| crystal | symmetry | system | functional | remark | result |
|---|---|---|---|---|---|
| monoclinic hafnium(IV) oxide | - | substitutional Lu on the Hf site paired with substitutional Nb on the Hf site (Lu(Hf)–Nb(Hf)), charge -1, spin 1/2, about C1 symmetry, nucleus: O with 1 Hf at 2.01 Å, 1 Nb at 2.02 Å and 1 Lu at 2.25 Å, 2.02 Å from the atom with the most spin | DD-PBE0 on HSE06 geometries | - | isotropic ¹⁷O HFCC 3.20 MHz; ¹⁷O dipolar hyperfine coupling T (A∥ = a_iso + 2T) -4.87 MHz; ¹⁷O quadrupolar coupling constant CQ -1.82 MHz; Voronoi spin population of the atom 0.040 electrons |
| alpha-aluminum(III) oxide | - | substitutional Li on the Al site (Li(Al)), charge -1, spin 1/2, about C1 symmetry, nucleus: O with 3 Al at 1.79 to 1.90 Å and 1 Li at 1.90 Å, 2.95 Å from the atom with the most spin | DD-PBE0 on HSE06 geometries | - | isotropic ¹⁷O HFCC -2.80 MHz; ¹⁷O dipolar hyperfine coupling T (A∥ = a_iso + 2T) -3.16 MHz; ¹⁷O quadrupolar coupling constant CQ 2.87 MHz; Voronoi spin population of the atom 0.016 electrons |
| monoclinic ZrO2 | P21/c | Al on Zr's site next to Al on Zr's site, charge -1, spin 1/2, about C1 symmetry, nucleus: O with 1 Al at 1.92 Å and 1 Zr at 2.22 Å, with the most spin | r²SCAN on HSE06 geometries | this charge is never the stable one; in a test radical the isotropic part was over 25% off the all-electron value | isotropic ¹⁷O HFCC -98.9 MHz; ¹⁷O dipolar hyperfine coupling T (A∥ = a_iso + 2T) -109 MHz |